Calculated properties

[DD-PBE0 on HSE06 geometries] wurtzite ZnO, Rh substituting for Zn, charge 0, spin 3/2, about C3v symmetry, nucleus: O with 4 Zn at 1.96 to 1.98 Å, 4.99 Å from the atom with the most spin, mean of 3 alike: a_iso(¹⁷O) = -0.86 MHz, anisotropic ¹⁷O hyperfine coupling constant b (A∥ = a + 2b) = -0.20 MHz, ¹⁷O C_Q = 0.25 MHz, integrated spin magnetization in the atom's Voronoi volume = 0.002 electrons
[rev-vdW-DF2] CH₂CNHCH on Ni(111) (remark: this method missed its lab check): formation energy taking CH₄(g), NH₃(g) and H₂(g) as reference states = 3.63 eV
[HSE06 (relaxed in HSE06) + transition-state theory with r2SCAN prefactors] amorphous indium zinc oxide (In:Zn = 1:3 in atomic ratio) with interstitial hydrogen, 153-atom model no. 4 (remark: a learned potential made the glass; the activation energy is too high, to judge by measurements): log10 of the diffusion pre-exponential factor D_0 in cm²/s, charge state +1, 100 to 400 °C = -1.3
[ωB97M-V//ωB97X-D3(BJ)] gas-phase dissociation Zn(allyl)2⁻ → Zn(allyl)⁻ + allyl (remark: not checked against measurements): 0 K dissociation energy = 1.19 eV
[LAK on r2SCAN geometries] amorphous oxide with a metal composition of In:Ga:Zn = 2:3:1, O atom (bonded to 1 In, 2 Ga and 1 Zn; 3.40 Å from the defect) at interstitial H (charge +1; as a hydroxyl; nearest metals Ga at 2.6 Å, Ga at 2.6 Å, In at 2.7 Å, Zn at 2.8 Å and Ga at 2.8 Å) (remark: such values missed their lab check; a learned potential made the glass; includes a lasting rearrangement of the glass): ¹⁷O C_Q = 2.14 MHz
[r²SCAN] low-density non-crystalline InGaZnO₄ (mass density 4.75 g/cm³), Zn atom (neighbours O at 1.94, 1.94 and 2.03 Å; H at 1.62 Å; nearest metal Ga at 2.84 Å; 1.62 Å from the defect) at an O vacancy holding one H (charge -1; as H on metal; the missing O was bonded to 3 In; nearest metals In at 1.7 Å, In at 1.7 Å, In at 2.2 Å, Zn at 3.1 Å and Zn at 3.3 Å) (remark: such values missed their lab check; a learned potential made the glass; it may ionize in a larger cell; metals trap two of the electrons, and in HSE06 such forms are almost never as stable as charge +1): QCC C_Q for Zn-67 = 18.3 MHz, quadrupole asymmetry parameter η = 0.37
[ωB97M-V//r2SCAN+rVV10] otherwise clean InP(110), reaction C2H5* + H* → C2H6(g) (recombinative desorption) at two top atoms that face each other across a trough (In-C2H5 and P-H), 1.47 nm² cell (remark: not checked against measurements): E_rxn to fully separated products = -0.46 eV, pre-desorption reaction energy (to adsorbed products) = -0.79 eV, desorption energy of the gas-phase product = 0.33 eV
[PBEsol] cation-codoped polar orthorhombic HfO₂ containing Y (3.12% of cation sites) and V (3.12% of cation sites), zero pressure, one Hf₃₀YVO₆₄ SQS (remark: not checked against measurements): average high-frequency dielectric constant ε_∞ = 5.27
[RPBE ΔSCF on r2SCAN+rVV10 geometries] (2×2)-O_fcc/Ir(111) at θ_O = 0.25, O atom (bonded to C; O-C 1.14 Å; one of 4 alike) of intact adsorbed dicobalt hexacarbonyl tert-butylacetylene, areal coverage of 0.98 per square nanometer (remark: its lab check passed, but had no case like this; at best metastable, as a reacted form is lower; a charge-transfer final state, so the main line may lie higher): O 1s BE (vs. E_F, one-point calibration to experiment) = 532.81 eV
[HSE06 ΔSCF on r2SCAN+rVV10 geometries] bare Si0.5Ge0.5(100), with buckled dimers (p(2×2)), Sn atom (in C6H18N3Sn; bonded to 3 N, and to Ge of the surface) of reacted Sn(NMe2)4 (split into C6H18N3Sn (on Ge and Si) and C2H6N (on Si)), coverage 0.82 per nm² (remark: not checked against measurements; one random arrangement of the alloy; other products may be lower): Sn 3d5/2 binding energy shift with respect to the Sn atom bonded to 4 N in Sn(NMe2)4 vapour = -0.18 eV
[HSE06] cubic CaF₂, N interstitial, in the most stable geometry along its diffusion pathway (remark: a rival form or path lies close; the supercell may bias an open shell's anisotropy; not checked against measurements): minimum principal component of the elastic dipole tensor, charge state -1, Fermi level at the valence band maximum (positive for expansion) = 4.3 eV, P_2 (principal elastic dipole components ordered P_1 ≤ P_2 ≤ P_3, positive = expansive), q = -1, E_F = E_VBM = 8.5 eV, P_1 in the -1 charge state for E_F = E_v (elastic dipole principal values ordered P_1 ≥ P_2 ≥ P_3, positive for dilatation of the crystal) = 9.4 eV
[HSE06] N on O's site with added F near the interface of amorphous SiO2 on amorphous InGaZnO4, 3.0 Å into the amorphous InGaZnO4 from interface 1 (remark: one site in one model; shallow levels aren't counted; includes a wider rearrangement of the stack; its depth differs with its charge): stable defect charge at E_F − E_V = 0, with E_V that of a-InGaZnO₄ = 6 e, stable charge state with the Fermi level at the conduction band minimum of a-InGaZnO₄ = -2 e